According to MACE-MPA-0 (machine-learned potential), the Ti-Ag-Au compound Ti<sub>2</sub>AgAu (space group P2/m, no. 10) (m/n superlattice, m = 4, n = 4) has a mean atomic volume of 17.1 A^3/atom. At the PET-OMat-S (machine-learned potential) level, the Au-Cu-Pd-In compound Au<sub>6</sub>CuPdIn<sub>2</sub> (space group P3m1, no. 156) (m/n superlattice, m = 1, n = 1) shows a mean atomic volume of 20.1 A^3/atom. At the HSE06+BSE level, barium zirconium titanium oxide (Ba<sub>2</sub>ZrTiO<sub>6</sub>) (space group P4mm, no. 99) (m/n superlattice, m = 1, n = 1) shows a binding energy of the first direct exciton of 0.621 eV and a refractive index at 589 nm including excitonic effects of 2.274. According to HSE06, Hf2SiGeO8 (space group P2/c) (2 + 2 superlattice) (remark: doubtful) has a hole effective mass m<sub>h</sub>* harmonically averaged over directions of 2.419 m0. According to WC, MgCoPtIn (space group P4/mmm) (2 + 2 superlattice) has an electronic DOS in a window of about ±0.4 eV centered on the Fermi energy of 0.732 states/eV per atom. At the r²SCAN level, Cr4Fe2AlGa (space group Pmmn) (2 + 2 superlattice) shows a crystal density of 7.608 g/cm^3, a mean nearest-neighbour (NN) spacing of 2.416 Å, an a of 2.857 Å, a cell parameter along the b axis of 3.891 Å, a unit-cell parameter c of 16.35 Å and a mean interatomic distance between aluminum and its 14 nearest neighbouring atoms of 2.619 Å. According to r²SCAN, the Sr-Ag-Hg-Bi compound Sr<sub>2</sub>AgHgBi<sub>2</sub> (space group P3m1, no. 156) (m/n superlattice, m = 2, n = 2) has a B<sub>0</sub> of 37 GPa. According to MACE-MPA-0 (machine-learned potential), ordered Ta<sub>0.5</sub>Nb<sub>0.5</sub>Mo<sub>3</sub> (space group P4/mmm, no. 123) (m/n superlattice, m = 1, n = 1) has a C<sub>44</sub> of 74.38 GPa, a ν<sub>H</sub> of 0.343, a speed of sound (longitudinal, polycrystalline) of 6.282 km/s, a v<sub>t</sub> (polycrystal) of 3.069 km/s and an elastic-constant Debye temperature T<sub>D</sub> of 404.8 K.